When an H atom (neighbours Ga at 1.76 Å (which has 4 O), Zn at 1.84 Å (2 O), Ga at 1.92 Å (4 O); nearest O at 2.36 and 2.42 Å) at an O vacancy holding one H (charge -1; as H on metal; the missing O was bonded to 1 In, 2 Ga and 1 Zn; nearest metals Zn at 1.6 Å, Ga at 2.0 Å, Ga at 2.1 Å, In at 2.5 Å and Ga at 2.9 Å) in amorphous multicomponent oxide with In, Ga and Zn cations in a mole ratio of 2:3:1 is calculated with HSE06 on r2SCAN geometries (remark: such values missed their lab check, which had only other elements; a learned potential made the glass; it may ionize in a larger cell; metals trap two of the electrons, and in HSE06 such forms are almost never as stable as charge +1), the quadrupolar coupling C_Q(²H) is -0.042 MHz and the asymmetry parameter of the nuclear quadrupole interaction is 0.29.
When an extra Co atom in amorphous Y2O3 (charge -1, Fermi level at mid-gap, mean over cells' lowest sites) is calculated with r2SCAN+rVV10 on r2SCAN geometries (remark: not checked against measurements; a learned potential made the glass; charge or spin leaves the guest in some cells; the glass settled further in some cells), the dissolution energy relative to bulk Co is 3.18 eV and the E$_{sol}$ vs. isolated Co atom is -1.71 eV.
We ran HSE06 on r2SCAN geometries on a Zn atom (bonded to 3 O; 3.77 Å from the defect) at an O vacancy holding one H (charge -1; as H on metal; the missing O was bonded to 1 In and 2 Zn; nearest metals Zn at 1.7 Å, In at 1.9 Å, Zn at 2.0 Å, Zn at 3.1 Å and Zn at 3.4 Å) in amorphous In-Zn mixed oxide with a molar In-to-Zn ratio of 1:1 (remark: such values missed their lab check; a learned potential made the glass; it may ionize in a larger cell; metals trap two of the electrons, and in HSE06 such forms are almost never as stable as charge +1) and found that its QCC C_Q for Zn-67 is 51.0 MHz.
When a Ga atom (bonded to 4 O; 3.82 Å from the defect) at an O vacancy (charge 0; the missing O was bonded to 3 In; nearest metals In at 1.7 Å, In at 1.9 Å, In at 2.0 Å, In at 3.6 Å and Zn at 3.7 Å) in amorphous In-Ga-Zn oxide (In:Ga:Zn = 3:1:1) is calculated with r2SCAN meta-GGA (remark: such values missed their lab check; a learned potential made the glass), the C_Q(⁷¹Ga) is 21.2 MHz and the asymmetry parameter of the nuclear quadrupole interaction is 0.23.
When one H2 molecule in amorphous HfAl2O5 (at one cell's bottleneck, in a ring of 3 Al, 2 Hf and 5 O atoms, centred 1.85 Å from the nearest atom of the undisturbed glass, closest contact H to O 1.79 Å, at the transition state) is calculated with r2SCAN+rVV10 (remark: a learned potential made the glass; for the intact gas, which may also react with the glass), the guest harm. vib. freq. (highest, glass fixed) is 4380 1/cm, the harmonic wavenumber ν̃ of the 2nd highest guest mode in a rigid glass matrix is 1020 1/cm, the 3rd highest harmonic frequency of the guest (host atoms fixed) is 790 1/cm, the ω$_{harm}$ of the guest (4th highest mode, fixed host) is 670 1/cm and the ω$_{harm}$ of the guest (5th highest mode, fixed host) is 370 1/cm.
When the silicon–fluorine complex ($\mathrm{Si_{Hf}}$–$\mathrm{F_{O}}$) in hafnon (HfSiO$_{4}$) (charge 0, spin 1/2, about C1 symmetry, nucleus: O with 1 Si at 1.60 Å and 1 Hf at 2.15 Å, 2.45 Å from the atom with the most spin) is calculated with r2SCAN on HSE06 geometries, the eQV_zz/h at the ¹⁷O nucleus is 2.44 MHz and the net spin within the atom's Voronoi cell is 0.064 electrons.
When an ordered monolayer of the alkyne C6H10 (R-C≡CH → RCC* + ½ H2, R = butyl) on bare Pt(111) surface (5 molecules per nm², 1 per cell) is calculated with optB88-vdW on rev-vdW-DF2 geometries (remark: not checked against measurements), the energy of reaction per attached molecule starting from the unfunctionalised substrate and the gas (negative if downhill) is -1.48 eV.
We ran rev-vdW-DF2 on Ti(CH3)Cl3 adsorbed on Al-terminated γ-TiAl(110) precovered with 6.6 C2H5 per nm² (1.37 nm² cell) (remark: this method missed its lab check on clean surfaces; the surface itself rearranges; an adsorbed state may be short-lived; may include a further rebuilding of the surface; it binds differently on the clean surface) and found that its E$_{ads}$ − E$_{ads}$(clean surface), positive if weaker is 1.89 eV.
We ran HSE06 on r2SCAN geometries on GaAlAs2 (P-4m2) with Si on 6.25% of the As sites (1.4×10²¹ cm⁻³) (ordered alloy, periodic array of neutral dopants, at the undoped r2SCAN lattice, no spin-orbit coupling) (remark: this method missed its lab check) and found that its shift of the absorption edge to higher energy is 0.274 eV, its hole optical effective mass is 0.480 mₑ and its ω$_{p}$ (unscreened) is 1.98 eV.
When Cl* on Al/Co-terminated CoAl(110) bearing 13.2 Al* per nm² (0.91 nm² cell) is calculated with rev-vdW-DF2 (remark: this method missed its lab check on clean surfaces; the surface itself rearranges), the adsorption energy (negative values indicate binding) is -4.10 eV and the E$_{ads}$ − E$_{ads}$(clean surface), positive if weaker is -0.28 eV.
We ran harmonic transition-state theory on RPBE//rev-vdW-DF2 on TaF$_{5}$* → TaF$_{4}$* + F* on I-precovered, Si-terminated TaSi$_{2}$(10$\bar{1}$2) (6.5 I/nm²) (1.53 nm² cell) (remark: the search may have missed a lower arrangement of the layer; may be too fast, as any rise to the separated fragments isn't counted) and found that its log10 γ (reaction probability per gas-phase collision with the surface, no blocking by the layer, 300 °C) is -23.0.
When an In atom (bonded to 6 O; 3.56 Å from the defect) at interstitial H (charge -1; as a hydroxyl; nearest metals Zn at 2.6 Å, Zn at 2.6 Å, Zn at 2.6 Å, Ga at 2.6 Å and Zn at 2.8 Å) in amorphous multicomponent oxide with In, Ga and Zn cations in a mole ratio of 1:3:6 is calculated with r2SCAN meta-GGA (remark: such values missed their lab check, which had only other elements; a learned potential made the glass; it may ionize in a larger cell; metals trap two of the electrons, and in HSE06 such forms are almost never as stable as charge +1; includes a lasting rearrangement of the glass), the ¹¹⁵In NMR quadrupolar coupling parameter C_Q is -259 MHz and the asymmetry parameter of the nuclear quadrupole interaction is 0.78.
We ran r2SCAN on r2SCAN+rVV10 geometries on one He atom in GeO$_{2}$ glass (at one cell's bottleneck, in a ring of 6 Ge and 6 O atoms, centred 2.1 Å from the nearest atom of the undisturbed glass, closest contact He to O 2.43 Å) (remark: not checked against measurements; a learned potential made the glass) and found that its activation energy for permeation, from the gas phase to the top of the easiest path through the glass is 0.22 eV and its activation energy for diffusion, from the most stable site to the top of the easiest path through the glass is 0.22 eV.
When Mn at the coincidence boundary between Mo (110) and Ti (0001) (one solute atom per 1.05 nm², matched at 15:14 surface cells, rotated by 0.4°, Ti strained by 1.4% and -0.6%) is calculated with r2SCAN meta-GGA (remark: this method missed its lab check; an idealized interface, with no sites tried inside the Ti; the partner has distorted; the host has moments that may be an artifact), the Rice-Wang embrittlement energy per solute atom, signed negative for embrittlers and positive for cohesion enhancers, solute ending up on the Ti fracture surface is 0.96 eV and the change in work of separation per unit area (solute on the Ti fracture surface) is 0.15 J/m2.
When an iodine interstitial in Ni$_{3}$Si (space group No. 221) (another low site, I takes a site of Si and pushes that atom out, I next to 11 Ni, one Si atom moved from its own site to a site of Ni, host Ni displaced off the lattice sites, 0.20 Å from the nearest ideal Si site) is calculated with r2SCAN meta-GGA, the shortest I-Ni interatomic distance is 2.27 angstrom and the I displacement from the center of the nearest Ni vacancy is 2.6 angstrom.
When a Hf atom (in C12H28HfO4; bonded to 4 O, and to O of the surface) of reacted Hf(OiPr)4 (split into C9H21HfO3 (on O) and C3H7O (on Si)) on amorphous SiO$_{2}$ with 4.1 OH groups/nm² (coverage 0.34 per nm²) is calculated with r2SCAN on r2SCAN+rVV10 geometries (remark: one small patch, and a learned potential made the glass; the surface is metastable, as it has a lower form; other products may be lower), the initial-state Bader charge of Hf (no core hole) is 2.60 e, the Bader charge on core-ionised Hf, counting the hole's positive charge is 2.75 e and the increase in the adsorbate's Bader electron population with the core hole (an overestimate of the charge transfer) is 0.19.